Computed values

At the r2SCAN level, FeNPtV2 (space group P4/mmm) shows a Re(ε) at 633 nm of -3.9 and an imaginary part of the dielectric constant at a wavelength of 633 nm of 25. At the r2SCAN level, AgIrMg5 (space group P4/mmm) shows an intraband plasma frequency of 5.77 eV, a square root of the mean-square Fermi velocity of 8.68 ×10⁵ m/s, a product of electrical resistivity ρ and carrier mean free path λ of 13.6 ×10⁻¹⁶ Ω m², a lowest free-carrier plasma energy of 5.39 eV, a maximum Drude plasma frequency of 5.94 eV and a figure of merit ρλ along the optimal transport axis of 12.7 ×10⁻¹⁶ Ω m². According to r2SCAN, YScInAl (space group P4mm) has a zz component of the Y electric-field-gradient tensor in its principal axis system of -1.09 ×10²¹ V/m², an Y-site field-gradient asymmetry parameter of 0.00, a zz component of the Sc electric-field-gradient tensor in its principal axis system of 0.39 ×10²¹ V/m², a Sc-site field-gradient asymmetry parameter of 0.00, a modulus of the scandium nuclear quadrupole coupling e²Qq/h of 2.05 MHz and a highest pure quadrupole resonance frequency of scandium of 0.440 MHz. According to r2SCAN, HfNbGeC (space group P-3m1) has a Re(ε) at 633 nm of 5.0 and an imaginary part of the dielectric constant at a wavelength of 633 nm of 19. At the r2SCAN level, CaF9Pd3 (space group Cc) shows a stiffness coefficient c46 of 4.7 GPa. At the r2SCAN level, AlFe4Si2V (space group R-3m) shows a shear elastic modulus of 175 GPa, a modulus of elasticity in tension of 430 GPa, a Poisson's ratio of 0.23, a calculated density of 6.95 g/cm^3, a hydrostatic bulk modulus of 262 GPa and a Ranganathan–Ostoja-Starzewski anisotropy index of 0.00. At the r²SCAN+U+rVV10 level, Cl6Li2MnRb (space group P1) shows a minimum manganese–chlorine bond distance d_min of 2.29 angstrom, a minimum lithium–chlorine bond distance d_min of 2.36 angstrom and a minimum rubidium–chlorine bond distance d_min of 3.12 angstrom. According to r2SCAN, BIr3Mg (space group P-62m) has a ρλ along the worst axis of 31.5 ×10⁻¹⁶ Ω m².